CuGa<sub>4</sub>Pd<sub>3</sub>Y<sub>2</sub> (P-4m2), neutral Y<sub>Pd</sub> (4-fold site), 30 atoms per supercell, pure elements as reference; PET-MAD-S 1.6 (machine-learned potential) (remark: doubtful: it relaxed to a cell whose proportions differ from the given one's by over 8%); defect formation enthalpy ΔH<sub>f</sub> 2.1 eV
ordered GaP<sub>0.5</sub>As<sub>0.25</sub>Sb<sub>0.25</sub> (P-4m2), neutral As<sub>Ga</sub> (next to 2 P and 2 Sb), 32 atoms per supercell, pure elements as reference; r2SCAN meta-GGA; defect formation enthalpy ΔH<sub>f</sub> 2.1 eV
InNSc<sub>2</sub>Y (P4/mmm), neutral V<sub>In</sub>, 30 atoms per supercell, pure elements as reference; r2SCAN+SOC; defect formation enthalpy ΔH<sub>f</sub> 4.1 eV
BiInPt<sub>5</sub> (P4/mmm), neutral V<sub>Pt</sub> (12-fold site), 28 atoms per supercell, pure elements as reference; DFT (PBEsol); defect formation enthalpy ΔH<sub>f</sub> 0.6 eV
HInS (P-1), neutral V<sub>In</sub>, 24 atoms per supercell, pure elements as reference; rVV10; defect formation enthalpy ΔH<sub>f</sub> 2.7 eV
Fe<sub>2</sub>GaRu (F-43m), neutral Ru<sub>Fe</sub> (next to 4 Fe and 4 Ru), 32 atoms per supercell, pure elements as reference; AM05 (remark: doubtful: it includes the strain energy of another functional's geometry); defect formation enthalpy ΔH<sub>f</sub> 0.9 eV
BaBr<sub>2</sub>H<sub>2</sub>O<sub>7</sub> (C2/c), neutral Ar<sub>i</sub>, 24 atoms per supercell, pure elements as reference; AM05 (remark: doubtful: it includes the strain energy of another functional's geometry); defect formation enthalpy ΔH<sub>f</sub> 1.3 eV
HfLa<sub>3</sub>Sb<sub>5</sub> (P6<sub>3</sub>/mcm), neutral V<sub>La</sub>, 36 atoms per supercell, pure elements as reference; DFT (PBEsol) (remark: doubtful); defect formation enthalpy ΔH<sub>f</sub> 4.0 eV